Computed values

C4H6AgN3O3S (P-1, No. 2) / r²SCAN+rVV10 / number of 4d electrons per silver atom in filled states: 9.9 / Ag 4d-band center vs. VBM (occupied states): -1.60 eV / number of 2p electrons per carbon atom in filled states: 2.7 / C 2p-band center vs. VBM (occupied states): -5.14 eV / number of 2p electrons per oxygen atom in filled states: 4.5 / O 2p-band center vs. VBM (occupied states): -3.37 eV
Sr3Ir3Si2 (Pnma, No. 62) / r2SCAN meta-GGA / number of 5d electrons per iridium atom in filled states: 8.5 / Ir 5d-band center vs. EF (occupied states): -2.30 eV / number of 3p electrons per silicon atom in filled states: 3.0 / Si 3p-band center vs. EF (occupied states): -3.53 eV
V4GaC2 (Cmcm, No. 63) / r2SCAN meta-GGA / number of 3d electrons per vanadium atom in filled states: 3.9 / V 3d-band center vs. EF (occupied states): -2.55 eV / number of 4s electrons per gallium atom in filled states: 1.2 / Ga 4s-band center vs. EF (occupied states): -7.35 eV / number of 4p electrons per gallium atom in filled states: 2.5 / Ga 4p-band center vs. EF (occupied states): -3.13 eV
Rb2Pd3P2 (C2, No. 5) / r²SCAN+rVV10 / number of 4p electrons per rubidium atom in filled states: 6.0 / Rb 4p-band center vs. EF (occupied states): -12.23 eV / number of 4d electrons per palladium atom in filled states: 9.3 / Pd 4d-band center vs. EF (occupied states): -3.28 eV / number of 3p electrons per phosphorus atom in filled states: 3.8 / P 3p-band center vs. EF (occupied states): -3.42 eV
YNi4Sb2 (P42/mnm, No. 136) / r2SCAN meta-GGA / number of 4d electrons per yttrium atom in filled states: 2.4 / Y 4d-band center vs. EF (occupied states): -2.91 eV / number of 3d electrons per nickel atom in filled states: 9.0 / Ni 3d-band center vs. EF (occupied states): -1.78 eV / number of 5s electrons per antimony atom in filled states: 1.5 / Sb 5s-band center vs. EF (occupied states): -10.63 eV
Ni(BF4)F (C2/c) / r²SCAN+U / number of 3d electrons per nickel atom in filled states: 8.1 / Ni 3d-band center vs. VBM (occupied states): -2.05 eV / number of 2p electrons per boron atom in filled states: 0.8 / B 2p-band center vs. VBM (occupied states): -6.73 eV / number of 2p electrons per fluorine atom in filled states: 5.6 / F 2p-band center vs. VBM (occupied states): -4.01 eV
yttrium sesquitelluride (C2/c, No. 15) / r²SCAN+rVV10 / number of 4d electrons per yttrium atom in filled states: 1.9 / number of 5s electrons per tellurium atom in filled states: 1.7 / Te 5s-band center vs. VBM (occupied states): -10.49 eV / number of 5p electrons per tellurium atom in filled states: 4.6 / Te 5p-band center vs. VBM (occupied states): -2.05 eV
La4CoSn8 (Pmm2, No. 25) / r2SCAN meta-GGA / number of 5d electrons per lanthanum atom in filled states: 2.2 / La 5d-band center vs. EF (occupied states): -1.87 eV / number of 4f electrons per lanthanum atom in filled states: 0.1 / La 4f-band center vs. EF (occupied states): -1.27 eV / number of 3d electrons per cobalt atom in filled states: 7.9 / Co 3d-band center vs. EF (occupied states): -1.95 eV